ZrS2I2 (C2/m), neutral I-on-S antisite (I_S) (site 1 of 2), 30-atom cell | DFT (LDA) | net spin moment of the cell: 1 μB | largest spin moment on one atom: 0.543 μB
Mg2Cd2Zn3O7 (R3m), neutral Zn-on-Mg antisite (Zn_Mg) (site 2 of 2), 42-atom cell, from the pure elements | DFT (r2SCAN) | formation energy: 2.37 eV
Al2GeO5(001) (Cmcm), 9.4 Å film | hybrid DFT (HSE06) | ionization energy: 9.48 eV
ordered InSe0.125S0.875 (R3m) | MACE-MPA-0+D3(BJ) (machine-learned potential) | volume: 27.5 Å³ per atom
In4BiP3 (Imma) | DFT (PBEsol) | formation energy: -0.02 eV per atom
BaMg2TeS2 (Immm) | PET-OMat-S (machine-learned potential) | energy of mixing from BaMg2S3 and BaMg2Te3 in the Immm structure: 9.247 meV/atom
CaPt4Ge2 (P42/mnm), (001) surface, 9.8 Å film | hybrid DFT (HSE06) (remark: doubtful: it includes the strain energy of another functional's geometry) | surface energy: 1.45 J/m²
CsMoO3 (P21/m) | DFT (LDA) (remark: doubtful: it includes the strain energy of another functional's geometry) | formation energy: -2.23 eV per atom